Calculated properties

HgBi2 [P-3m1] / PBEsol+D3(BJ) / D(E) averaged from about 0.2 eV below to about 0.2 eV above E_F 0.312 states/eV per atom